Computed values

Cd1 Cu2 Ge1 Se2 Te2 (Fmm2, orthorhombic) (temperature: 600, bands: hse06, doping: 19) was studied in Boltzmann transport at a constant relaxation time (r2SCAN's bands fitted to HSE06's, with spin-orbit coupling), where its n-type Seebeck coefficient S (10¹⁹ cm⁻³, 600 K, CRTA) equals -230 μV/K, its electron inertial (conductivity) effective mass at 600 K for n = 10¹⁹ cm⁻³ equals 0.23 m_0, its complexity factor at 600 K under 10¹⁹ cm⁻³ electron doping equals 1.4, its doping-optimized n-type power factor at 600 K for a 10 fs scattering time equals 8.2 μW/(cm K²), its best-axis power factor S²σ at optimal electron doping at 600 K for a relaxation time of 10 fs equals 10.1 μW/(cm K²) and its thermoelectric power factor (PF) anisotropy ratio, best/worst axis, with electron doping optimized for the best axis (T = 600 K) equals 1.4.

bismuth oxytelluride (Bi2O2Te) (I4/mmm, tetragonal) was studied in HSE06 with spin-orbit coupling, where its HSE06 separation of the Weyl nodes closest to the Fermi level equals 0.00 Å⁻¹ and its base-10 logarithm of the electron carrier concentration per cubic centimeter at 300 K, calculated with the HSE06 hybrid functional equals 18.5.

Within phonons alone in r2SCAN, at 300 K, Hf1 P1 Ti2 (Cmcm, orthorhombic) is found to have an electronic mean free path ℓ at T = 300 K calculated with r²SCAN of 4.9 nm.

Ru2FeSn (Fm-3m) was studied in r2SCAN, where its shear modulus equals 101 GPa and its Young's modulus E equals 263 GPa.

Within BSE on r2SCAN, strontium nitride iodide (Sr2NI) (R-3m, rhombohedral) is found to have a N K-edge linear dichroism of 1.43 Mb and a BSE core-exciton binding energy of the first N K-edge peak of -0.6 eV.

Within r2SCAN, Cu4 Mg1 Y1 (F-43m, cubic) is found to have a density of 6.62 g cm⁻³, a decomposition energy ΔEd (compound minus competing phases) of -33 meV per atom, an energy of cohesion of 3.79 eV per atom and a DOS at the Fermi level of 0.39 per eV per atom.

Ag6 Cu1 F12 (R-3, rhombohedral) was studied in r2SCAN, where its density equals 5.79 g cm⁻³, its decomposition energy ΔEd (compound minus competing phases) equals 10 meV per atom, its energy of cohesion equals 3.03 eV per atom and its DOS at the Fermi level equals 0.35 per eV per atom.

Within r2SCAN, Ba1 Hg1 In1 (Imm2, orthorhombic) is found to have a V/N of 32.3 Å³ per atom.